| Crystal | Symmetry | Functional | Width of hyperbolic range [eV] | Mean interband ε2 from 800 to 2500 nm |
|---|---|---|---|---|
| Cu3Sr2 | Cmcm | DFT (r2SCAN) | 0.00 | 27 |
| Cr2BiGeO8 | Cmmm | r2SCAN+U | 0.00 | 2.2 |
| Co4NiRhIr2 | P4/mmm | DFT (r2SCAN) | 0.00 | 56 |
| Ga4Nb5 | P63/mcm | DFT (r2SCAN) | 0.00 | 42 |
| La3YAg4 | P4/mmm | DFT (r2SCAN) | 0.00 | 26 |
| PdTlSe | C2/m | r2SCAN+rVV10 | 0.01 | 16 |
| Mg2Cu2In | C2/m | DFT (r2SCAN) | 0.00 | 41 |
| Zn4AuCu | C2/m | DFT (r2SCAN) | 0.00 | 32 |